Computed values

| formula | symmetry | measured | method | result |
|---|---|---|---|---|
| Sr2GaNbO6 | I4/mmm | - | r²SCAN+rVV10 | electron density-of-states effective mass 3.76 m_0; effective electron mass mn* in the direction of lowest mass 0.67 m_0; m*e along the heaviest axis 3.48 m_0; vertical energy gap from the conduction band edge to the next band up 0.00 eV; valence-band DOS effective mass 3.86 m_0; mh* along the lightest direction 1.23 m_0 |
| Li10Hf2MoN8 | C2/m, no. 12 | - | r²SCAN | electron density-of-states effective mass 2.02 m_0; effective electron mass mn* in the direction of lowest mass 0.67 m_0; vertical energy gap from the conduction band edge to the next band up 0.08 eV; valence-band DOS effective mass 1.64 m_0; mh* along the lightest direction 0.39 m_0; vertical energy spacing from the valence band edge to the next band below 0.04 eV |
| wurtzite MgS | P6_3mc, no. 186 | - | r²SCAN+rVV10 | electron density-of-states effective mass 0.28 m_0; effective electron mass mn* in the direction of lowest mass 0.28 m_0; m*e along the heaviest axis 0.29 m_0; vertical energy gap from the conduction band edge to the next band up 1.28 eV; valence-band DOS effective mass 1.80 m_0; mh* along the lightest direction 0.57 m_0 |
| orthorhombic Sb2Se3 | Pnma, no. 62 | electron mass 2.2 m_e | r²SCAN+rVV10 | electron density-of-states effective mass 1.47 m_0; effective electron mass mn* in the direction of lowest mass 0.16 m_0; m*e along the heaviest axis 6.54 m_0; vertical energy gap from the conduction band edge to the next band up 0.06 eV; valence-band DOS effective mass 2.81 m_0; mh* along the lightest direction 0.53 m_0 |
| Cd5Te4Cl2 | R3m, no. 160 | - | r²SCAN+rVV10 | electron density-of-states effective mass 0.12 m_0; effective electron mass mn* in the direction of lowest mass 0.13 m_0; m*e along the heaviest axis 0.13 m_0; vertical energy gap from the conduction band edge to the next band up 1.06 eV; valence-band DOS effective mass 1.75 m_0; mh* along the lightest direction 0.57 m_0 |
| SnWO4 | C2/c, no. 15 | - | r²SCAN | electron density-of-states effective mass 3.23 m_0; effective electron mass mn* in the direction of lowest mass 0.61 m_0; m*e along the heaviest axis 7.40 m_0; vertical energy gap from the conduction band edge to the next band up 0.68 eV; valence-band DOS effective mass 2.20 m_0; mh* along the lightest direction 0.59 m_0 |
| rhombohedral Cr2S3 | R-3, no. 148 | - | r²SCAN+rVV10 | electron density-of-states effective mass 1.17 m_0; effective electron mass mn* in the direction of lowest mass 0.60 m_0; m*e along the heaviest axis 1.63 m_0; vertical energy gap from the conduction band edge to the next band up 0.00 eV; valence-band DOS effective mass 1.09 m_0; mh* along the lightest direction 1.00 m_0 |
| smithsonite (ZnCO3) | R-3c, no. 167 | - | r²SCAN | electron density-of-states effective mass 1.15 m_0; effective electron mass mn* in the direction of lowest mass 0.59 m_0; m*e along the heaviest axis 1.14 m_0; vertical energy gap from the conduction band edge to the next band up 0.51 eV; valence-band DOS effective mass 5.60 m_0; mh* along the lightest direction 1.46 m_0 |
| YAgSe2 | P-421m | - | r²SCAN | electron density-of-states effective mass 0.41 m_0; effective electron mass mn* in the direction of lowest mass 0.37 m_0; m*e along the heaviest axis 0.47 m_0; vertical energy gap from the conduction band edge to the next band up 0.31 eV; valence-band DOS effective mass 0.57 m_0; mh* along the lightest direction 0.58 m_0 |
| ScI3 | P6_3/mmc, no. 194 | - | r²SCAN+rVV10 | electron density-of-states effective mass 1.49 m_0; effective electron mass mn* in the direction of lowest mass 0.39 m_0; m*e along the heaviest axis 3.75 m_0; vertical energy gap from the conduction band edge to the next band up 0.23 eV; valence-band DOS effective mass 2.20 m_0; mh* along the lightest direction 0.67 m_0 |
| AgFeSe2 | Pmc2_1, no. 26 | - | r²SCAN+rVV10 | electron density-of-states effective mass 6.25 m_0; effective electron mass mn* in the direction of lowest mass 1.41 m_0; m*e along the heaviest axis 15.85 m_0; vertical energy gap from the conduction band edge to the next band up 0.00 eV; valence-band DOS effective mass 0.98 m_0; mh* along the lightest direction 0.59 m_0 |
| ThTi2O6 | C2/m, no. 12 | - | r²SCAN+rVV10 | electron density-of-states effective mass 3.59 m_0; effective electron mass mn* in the direction of lowest mass 1.33 m_0; m*e along the heaviest axis 31.57 m_0; vertical energy gap from the conduction band edge to the next band up 0.40 eV; valence-band DOS effective mass 4.18 m_0; mh* along the lightest direction 1.02 m_0 |